Relaxed structures from a DFT study of interstitial O near the interface of amorphous HfO2 on amorphous InGa3Zn2O8

They can include metastable forms and reference structures, such as a clean host or a free molecule. Learned potentials proposed many of the starting structures, and made any amorphous part.

A periodic cell (Ga60Hf80In20O321Zn40, charge -2), relaxed in HSE06:
521
Lattice="11 11 0 -11 11 0 0 0 25.96" pbc="T T T"
O -4.632 8.303 0.009
O 6.272 8.407 0.003
Ga 0.918 15.798 0.128
Ga 0.942 4.837 0.156
O 0.699 1.308 0.377
O 0.708 12.322 0.402
Ga 1.843 9.366 0.545
Ga -9.163 9.305 0.575
O -6.719 10.954 0.71
O 4.342 10.983 0.656
O 4.573 16.694 0.744
O 4.533 5.765 0.757
O 0.568 8.059 0.816
O -0.675 5.837 0.919
O -7.515 8.413 0.899
O 3.469 8.46 0.903
O -0.684 16.799 0.914
O 0.484 19.077 0.873
Zn -6.204 12.861 0.994
Zn 4.817 12.872 0.996
In -1.192 2.422 1.103
In -1.183 13.448 1.108
O -3.243 9.938 1.294
O 7.761 9.925 1.29
O 1.865 16.479 1.624
O 1.858 5.489 1.668
O -3.766 5.833 1.704
Zn -3.658 11.826 1.693
Zn 7.348 11.812 1.69
O -3.795 16.826 1.696
Zn -3.88 7.943 1.8
Zn 7.095 7.944 1.751
In -1.185 9.793 1.832
In -1.174 20.762 1.809
O -9.895 10.345 1.958
O 1.054 10.346 1.951
Ga -6.481 9.748 2.125
Ga 4.532 9.766 2.079
Ga -9.554 12.261 2.133
O -4.748 13.601 2.146
Zn -5.285 15.566 2.055
Zn 5.737 15.558 2.07
Ga 0.532 6.752 2.248
Ga 1.441 12.274 2.15
O -7.811 13.007 2.205
O 3.19 13.015 2.193
O 6.258 13.61 2.151
Ga 0.547 17.728 2.242
O 0.624 2.988 2.4
In 3.487 6.763 2.439
O -1.94 7.764 2.366
O 0.621 14.014 2.392
In 3.502 17.737 2.425
O -1.983 18.734 2.357
Ga -2.073 5.597 2.547
O 9.388 11.828 2.468
O -1.616 11.851 2.473
Ga -2.088 16.617 2.535
O -2.047 3.707 2.566
O -2.054 14.724 2.561
Zn 2.643 3.827 2.703
Zn 2.644 14.831 2.695
O -5.758 8.056 2.866
O 5.236 8.076 2.861
O -5.204 11.033 2.977
O 5.804 11.042 2.975
O 1.731 7.833 3.142
O 1.763 18.817 3.118
O 4.24 4.911 3.376
O 4.244 15.914 3.38
O -0.381 5.766 3.534
O -7.621 10.128 3.525
O 3.363 10.16 3.459
O -0.38 16.784 3.535
Zn -3.429 13.873 3.618
Zn 7.583 13.857 3.628
Ga -9.464 9.623 3.732
Ga 1.533 9.643 3.719
Zn -6.935 11.987 3.728
Zn 4.072 11.996 3.715
Ga 0.165 4.037 3.877
Ga 0.158 15.054 3.876
O -0.716 9.639 3.985
O -0.699 20.61 3.956
O -9.817 11.729 4.087
O 1.18 11.75 4.077
O -2.791 6.039 4.311
O -2.787 17.027 4.314
In -1.963 7.962 4.5
Ga -4.253 10.648 4.478
Ga 6.752 10.651 4.476
In -0.92 11.782 4.5
In 10.09 11.759 4.495
O 1.897 15.272 4.548
In -1.959 18.95 4.491
O 1.897 4.263 4.561
Ga -5.583 7.886 4.728
Ga 5.436 7.895 4.712
O -3.919 8.882 4.694
O 7.094 8.888 4.697
O 3.471 6.917 4.886
O -2.993 11.976 4.933
O 8.021 11.97 4.94
O 3.472 17.913 4.907
O -0.741 2.938 5.037
O -0.753 13.956 5.03
Ga 3.446 5.073 5.145
O -4.392 14.567 5.095
O 6.617 14.567 5.096
Ga 3.445 16.07 5.152
O -7.324 12.96 5.285
O 3.684 12.962 5.277
Ga -3.789 5.2 5.556
O 1.6 9.309 5.569
Ga -3.794 16.198 5.554
O 1.579 20.271 5.58
O -5.107 6.446 5.719
O 5.897 6.455 5.71
O -5.164 11.243 5.961
O 5.851 11.245 5.967
In -9.12 12.28 6.013
In 1.887 12.286 6.013
Ga 2.752 8.044 6.123
Zn -5.956 13.937 6.163
Zn 5.054 13.933 6.16
Ga 2.745 19.029 6.15
O 4.557 8.72 6.335
O -6.449 8.71 6.359
O -1.291 7.912 6.453
O -0.227 11.34 6.543
O -1.303 18.908 6.456
O -0.233 0.315 6.555
Zn 0.001 9.331 6.671
Zn -0.005 20.313 6.699
Ga -0.589 3.407 6.803
O 4.051 4.561 6.821
Ga -3.605 12.144 6.752
Ga 7.413 12.135 6.763
Ga -0.597 14.412 6.799
O 4.048 15.55 6.828
Ga -6.299 10.411 7.115
Ga 4.711 10.41 7.115
O 1.006 2.632 7.326
O -3.1 5.21 7.29
O -0.508 5.152 7.282
O 1.017 13.665 7.303
O -3.105 16.212 7.288
O -0.513 16.158 7.285
Zn -5.388 7.222 7.423
Zn 5.632 7.24 7.41
O -8.025 11.016 7.382
O 2.988 11.024 7.379
O -1.964 2.34 7.56
Ga -1.954 6.658 7.625
O -4.738 13.342 7.578
O -1.97 13.347 7.552
O 6.268 13.337 7.58
Ga -1.94 17.644 7.629
O 1.991 7.481 7.692
O -2.761 10.771 7.735
O 1.984 18.459 7.718
O 8.25 10.774 7.774
O -3.656 7.692 8.203
O 7.358 7.684 8.227
Ga -1.156 11.643 8.164
Ga 9.859 11.649 8.182
Zn 0.856 5.95 8.254
Zn 0.857 16.919 8.281
O 0.344 9.851 8.647
O 5.724 10.447 8.628
O -5.285 10.472 8.626
In -3.368 3.627 8.691
In -3.373 14.631 8.685
O 0.352 20.822 8.676
Ga 4.154 4.712 8.755
Ga -3.643 9.457 8.829
Ga 4.154 15.704 8.764
O -6.532 6.685 8.892
O 4.483 6.711 8.87
Ga 7.381 9.448 8.858
Ga -8.853 10.369 8.903
Ga 2.143 10.386 8.898
Zn 1.76 2.665 9.024
Zn 1.708 13.713 9.028
O -0.88 6.928 9.198
Zn -5.651 12.628 9.228
Zn 5.38 12.623 9.22
O -7.281 13.932 9.164
O 3.698 13.937 9.176
O -0.87 17.915 9.22
Ga 2.789 7.447 9.432
O 2.321 5.517 9.55
O -5.051 15.694 9.536
O 5.951 15.678 9.535
Ga 2.772 18.426 9.464
O -7.605 9.207 9.589
O 3.396 9.231 9.598
O 2.288 16.515 9.602
O 1.874 11.832 9.949
Ga -0.364 8.732 9.99
O -9.114 11.797 9.981
O -1.204 12.007 9.979
O 9.83 12.005 10.007
Ga -0.342 19.702 10.026
O -2.151 9.346 10.082
O 8.88 9.336 10.123
O -3.924 13.119 10.101
O 7.108 13.098 10.104
In -4.777 6.66 10.219
In 6.23 6.677 10.207
O -2.209 4.184 10.449
O -4.702 8.844 10.463
O 6.332 8.856 10.482
O -2.217 15.2 10.454
O 1.264 7.89 10.558
O 1.273 18.873 10.63
O 1.091 3.194 10.747
Ga -1.531 5.898 10.675
Ga -6.228 9.949 10.706
Ga 4.798 9.957 10.694
O 1.009 14.22 10.738
Ga -1.534 16.901 10.696
O -6.325 11.769 10.807
O 4.696 11.778 10.785
Ga -2.768 12.007 11
Ga 8.243 11.969 11.004
Zn 0.404 0.424 11.107
Zn 0.383 11.499 11.073
O -2.938 6.896 11.151
O -2.942 17.898 11.179
Ga 1.783 4.896 11.329
In -7.848 13.041 11.336
In 3.173 13.059 11.267
Ga 1.72 15.87 11.395
O -0.056 5.4 11.604
Ga -3.157 8.862 11.627
Zn -3.84 14.524 11.593
Zn 7.23 14.514 11.633
O 3.435 4.08 11.712
Ga 7.872 8.835 11.673
O 3.387 15.077 11.737
O -0.106 16.424 11.713
O -0.025 9.627 11.812
O -5.974 6.655 11.918
O 4.976 6.74 11.868
O -0.014 20.594 11.892
In -0.748 3.163 12.017
O -3.45 10.729 12.117
O 7.558 10.699 12.135
In -0.826 14.219 12.102
O -6.604 9.452 12.42
O 4.465 9.521 12.436
Ga 1.035 8.084 12.459
O -2.739 13.135 12.509
O 8.288 13.08 12.523
Ga 1.047 19.067 12.546
Ga 4.616 5.129 12.561
Ga 4.627 16.049 12.59
O -0.106 1.28 12.736
O 2.028 6.387 12.737
O -0.16 12.306 12.711
O 2.017 17.376 12.858
O 2.59 12.069 12.968
O 6.029 14.943 12.987
O -4.888 15.172 12.969
O -8.388 12.057 13.063
Zn -5.429 8.113 13.18
Zn 5.597 8.14 13.165
O 1.063 3.716 13.349
O -3.53 8.327 13.314
O 1.034 14.724 13.344
O -0.52 7.445 13.398
O 7.512 8.295 13.379
Zn -0.715 10.518 13.41
O -1.59 4.414 13.537
Zn 10.331 10.522 13.485
O -0.483 18.438 13.519
Zn 3.26 10.344 13.605
Zn -7.676 10.324 13.678
Hf 0.159 5.54 13.791
O -1.564 15.412 13.755
Hf 0.169 16.537 13.931
O 1.991 8.716 13.983
Hf -3.792 11.768 14.043
Hf 7.224 11.762 14.027
O 2.005 19.691 14.101
Hf 1.288 12.937 14.233
Hf 1.291 1.974 14.304
O 4.21 5.287 14.397
Zn -2.165 7.603 14.429
O 4.214 16.24 14.426
O -5.52 12.962 14.497
Zn -2.144 18.525 14.512
O -2.203 10.637 14.639
Hf 3.097 7.042 14.658
O 8.808 10.678 14.662
Hf 3.118 17.984 14.73
O 5.423 12.846 14.774
O 4.921 7.92 14.957
O -6.119 7.963 14.976
Hf -5.418 14.938 15.017
O 0.448 11.02 15.078
Hf 5.547 14.867 15.077
O 1.61 5.809 15.204
O 6.125 10.483 15.232
O -10.538 11.037 15.191
O -0.471 2.475 15.3
O -4.966 10.607 15.286
O -0.425 13.412 15.326
O -2.934 13.033 15.405
O 8.029 13.043 15.38
O 1.636 16.739 15.378
Hf -2.016 3.956 15.514
O -3.846 4.936 15.513
O 3.096 10.672 15.523
O -0.879 5.664 15.598
O -7.78 10.61 15.608
O 2.512 13.614 15.646
O -8.385 13.409 15.72
Hf -1.864 14.901 15.751
O -3.854 15.881 15.752
O -0.871 16.744 15.751
O -3.042 7.806 16.121
Hf -1.315 11.81 16.067
Hf 9.678 11.878 16.093
Hf -6.444 12.055 16.149
Hf 1.405 9.556 16.247
O -2.972 18.707 16.245
Hf -9.48 9.543 16.255
Hf 4.702 11.602 16.294
Hf 6.23 8.739 16.376
Hf -4.836 8.835 16.426
O 2.652 7.842 16.507
O -0.071 8.028 16.614
O 2.691 18.747 16.616
O -6.162 14.364 16.779
O -0.012 19.053 16.753
Hf 0.656 6.109 16.965
O 5.339 14.876 17.054
Hf 0.698 17.135 17.127
O 0.395 3.92 17.211
O 0.167 14.924 17.198
O -0.663 10.322 17.397
O -2.385 4.303 17.505
O -5.477 7.111 17.497
O 5.539 7.216 17.544
O 10.174 10.383 17.505
Hf 2.004 14.059 17.467
Hf 2.275 3.202 17.603
O 4.868 9.793 17.556
O -5.045 12.133 17.616
O 2.348 5.32 17.748
Hf -4.075 5.582 17.7
Hf -1.825 8.448 17.701
O 6.139 12.16 17.659
O -2.405 15.298 17.686
Hf -3.94 16.73 17.733
O -3.396 9.758 17.766
Hf -1.776 19.498 17.828
O -1.478 1.815 17.898
O 7.511 9.65 17.894
O -7.498 12.501 17.921
O -1.472 12.743 17.89
O 3.643 12.756 17.913
O -5.976 9.595 17.976
O -8.877 9.994 18.027
O 2.194 10.003 17.966
O 2.329 15.971 18.053
Hf -7.28 8.036 18.441
Hf 3.68 8.129 18.356
O -2.72 6.831 18.633
O 1.148 12.581 18.561
O 1.087 1.73 18.752
Hf -0.843 3.623 18.787
O -0.178 5.782 18.835
Hf -5.801 13.751 18.825
Hf 5.42 13.785 18.803
O -2.668 17.848 18.778
Hf -0.936 14.556 18.934
O -0.204 16.686 18.977
O 1.768 7.57 19.072
O -4.93 15.716 19.061
O 1.708 18.479 19.063
Hf -4.464 10.946 19.198
Hf -0.761 11.326 19.201
Hf 10.311 11.476 19.229
O 3.365 3.745 19.3
Hf 6.663 10.998 19.285
O 6.164 15.736 19.336
Hf -8.247 11.398 19.444
Hf 2.826 11.397 19.359
O -0.812 8.43 19.501
O -0.787 19.39 19.599
O 3.996 6.572 19.659
O -3.921 12.952 19.703
O 3.92 17.448 19.711
Hf 1.974 5.582 19.775
O 7.09 13.083 19.826
O 3.547 9.454 20.032
O 4.824 11.917 20.006
Hf 1.845 16.608 19.978
O -2.104 4.512 20.124
O -7.632 9.373 20.136
O -2.496 10.692 20.068
O 8.574 10.788 20.118
O -6.291 11.913 20.058
O 0.902 14.778 20.219
O 0.77 3.957 20.264
O -10.12 10.746 20.33
O 0.901 10.729 20.259
Hf -1.457 6.434 20.38
O -0.951 12.955 20.415
O 4.284 14.399 20.397
O -2.112 15.412 20.353
O -1.069 2.107 20.483
Hf 0.97 8.705 20.541
Hf -1.481 17.394 20.52
Hf 1.017 19.727 20.573
O -4.763 9.725 20.931
O 6.311 9.734 20.893
O -5.715 14.277 20.855
Hf 4.81 5.321 21.064
O 2.537 12.516 21.118
Hf 4.844 16.271 21.13
O -8.483 12.677 21.195
Hf -3.176 3.229 21.294
O 0.455 6.753 21.274
O -2.834 7.631 21.315
Hf -3.607 14.184 21.265
O 0.473 17.71 21.327
O -2.829 18.659 21.367
Hf 0.684 2.357 21.479
Hf 0.714 13.172 21.466
O 2.788 5.569 21.663
Hf 4.522 9.015 21.825
Hf -2.826 9.584 21.782
Hf 8.248 9.605 21.806
O 2.755 16.54 21.773
O -4.268 4.849 21.923
Hf -6.518 8.985 21.875
O -0.679 9.408 21.941
O -4.285 16.019 21.914
O -5.604 7.119 22.007
O 5.356 7.14 22.004
Hf 4.377 12.96 21.976
O -0.614 20.388 21.997
O 2.404 8.393 22.068
Hf -6.647 12.917 22.097
O 2.377 19.373 22.165
O -1.809 5.578 22.398
O 4.394 10.928 22.525
O 6.374 13.112 22.498
O -6.682 10.881 22.584
O -1.796 16.73 22.589
O -4.655 12.938 22.672
Hf -3.685 6.61 22.898
O -2.318 13.776 22.873
O -6.803 14.88 22.935
O 4.357 14.911 22.871
O -2.184 2.758 22.992
Hf 1.736 6.728 22.996
Hf -3.727 17.696 22.97
O 0.567 3.466 23.121
O 0.577 14.37 23.063
Hf 1.716 17.719 23.099
O 0.525 0.921 23.228
O 0.509 11.867 23.21
O 7.149 8.767 23.41
O -3.761 8.647 23.463
O -2.275 10.691 23.493
O 8.78 10.706 23.502
Hf -0.284 10.108 23.727
Hf -1.241 15.213 23.745
Hf -0.209 21.129 23.777
Hf -1.261 4.361 23.879
O 0.46 8.19 23.956
O -6.654 8.843 24.035
O 4.293 8.888 24
O 3.264 12.668 23.997
O 0.453 19.166 24.017
O -7.742 12.622 24.128
O 3.163 6.313 24.378
Hf 7.197 13.185 24.417
O 3.177 17.287 24.43
O 0.401 5.769 24.479
O -5.135 5.906 24.459
O 5.836 5.94 24.485
Hf 4.028 10.824 24.546
Hf -3.811 13.205 24.487
O 0.359 16.736 24.486
Hf -7.017 10.774 24.613
Hf 1.346 2.151 24.66
O -2.412 6.535 24.662
O 6.176 11.287 24.719
Hf 1.363 13.091 24.655
Hf 4.214 15.416 24.742
Hf 4.199 4.459 24.767
O -4.856 11.255 24.824
O -2.588 17.854 24.808
O -2.908 3.931 25.043
O -9.034 10.226 24.972
O 1.994 10.332 24.971
O -2.868 14.985 24.997
Hf -3.45 9.866 25.118
Hf 7.574 9.886 25.11
Hf -0.709 7.329 25.355
Hf -6.295 7.382 25.364
Hf 4.652 7.432 25.353
O -5.5 14.014 25.447
O 5.49 13.97 25.405
O 2.391 14.765 25.435
Hf -0.757 18.308 25.372
O -0.251 3.478 25.538
O 2.401 3.796 25.486
O -1.338 9.362 25.491
O -0.257 14.429 25.474
O -1.306 20.414 25.511
Zn -3.7 5.496 25.795
Zn -3.683 16.517 25.783
O -2.677 12.332 25.929
O 8.295 12.316 25.918
